GeSi$_{2}$O$_{6}$ in C222, #21, ε$_{biax}$ = -1.5% in the (001) plane by DFT-PBEsol (remark: doubtful) → distance from germanium to the closest atom in its first coordination shell 1.728 angstrom, maximum first-shell Ge–neighbour separation r$_{max}$ 1.728 angstrom
GeSiN$_{2}$O in Cm, #8, ε$_{biax}$ = -3.6% in the (001) plane by DFT-PBEsol (remark: doubtful) → distance from germanium to the closest atom in its first coordination shell 1.765 angstrom
Sn$_{3}$Ge$_{4}$Te$_{7}$ in C2/m, #12 by DFT-r2SCAN → distance from germanium to the closest atom in its first coordination shell 2.967 angstrom, maximum first-shell Ge–neighbour separation r$_{max}$ 3.093 angstrom
Ge$_{5}$Si$_{3}$ in Cm, #8 by DFT-PBE → distance from germanium to the closest atom in its first coordination shell 2.412 angstrom, maximum first-shell Ge–neighbour separation r$_{max}$ 2.508 angstrom
Co$_{2}$GeSi in P2$_{1}$, #4 by DFT-r2SCAN → distance from germanium to the closest atom in its first coordination shell 2.342 angstrom, maximum first-shell Ge–neighbour separation r$_{max}$ 2.810 angstrom
Ti$_{3}$MoSi$_{3}$Ge in Pm, #6 by DFT-r2SCAN → distance from germanium to the closest atom in its first coordination shell 2.611 angstrom, maximum first-shell Ge–neighbour separation r$_{max}$ 2.926 angstrom
Sn2Ge3SSe4 in Cm, +0.5% biaxial strain in the (001) plane by DFT-r2SCAN (remark: doubtful: the differences between the cells may be largely numerical noise or rounding) → distance from germanium to the closest atom in its first coordination shell 2.426 angstrom
Sn$_{2}$Si$_{4}$C$_{3}$Ge$_{3}$ in P3m1, #156, +3.6% equibiaxial strain in (0001), other strain components zero by rev-vdW-DF2 (remark: doubtful) → distance from germanium to the closest atom in its first coordination shell 2.303 angstrom
PtPdNi$_{2}$Ge$_{4}$ in Pm, #6 by DFT-PBEsol → distance from germanium to the closest atom in its first coordination shell 2.369 angstrom, maximum first-shell Ge–neighbour separation r$_{max}$ 2.906 angstrom
IrCoGeSi in P2$_{1}$, #4 by DFT-PBE → distance from germanium to the closest atom in its first coordination shell 2.374 angstrom, maximum first-shell Ge–neighbour separation r$_{max}$ 3.005 angstrom
PtPd$_{3}$Ge$_{2}$Si$_{2}$ in Pm, #6 by DFT-PBEsol → distance from germanium to the closest atom in its first coordination shell 2.471 angstrom, maximum first-shell Ge–neighbour separation r$_{max}$ 2.890 angstrom
SnGeSi4N8 in Pm by DFT-PBE → distance from germanium to the closest atom in its first coordination shell 1.853 angstrom, maximum first-shell Ge–neighbour separation r$_{max}$ 1.860 angstrom
Si$_{6}$C$_{5}$Ge in Cm, #8 by DFT-PBE → distance from germanium to the closest atom in its first coordination shell 2.226 angstrom, maximum first-shell Ge–neighbour separation r$_{max}$ 2.257 angstrom
ZrTiSiGe in Pm by DFT-PBEsol → distance from germanium to the closest atom in its first coordination shell 2.653 angstrom, maximum first-shell Ge–neighbour separation r$_{max}$ 3.314 angstrom
SnSi$_{7}$C$_{5}$Ge$_{3}$ in Pm, #6 by DFT-PBEsol → distance from germanium to the closest atom in its first coordination shell 2.273 angstrom, maximum first-shell Ge–neighbour separation r$_{max}$ 2.618 angstrom
Ge$_{4}$S$_{2}$SeTe in Pm, #6 by rev-vdW-DF2 → distance from germanium to the closest atom in its first coordination shell 2.435 angstrom, maximum first-shell Ge–neighbour separation r$_{max}$ 2.806 angstrom
Ta$_{3}$Ge$_{4}$Si$_{2}$ in C2, #5 by DFT-r2SCAN → distance from germanium to the closest atom in its first coordination shell 2.616 angstrom, maximum first-shell Ge–neighbour separation r$_{max}$ 3.351 angstrom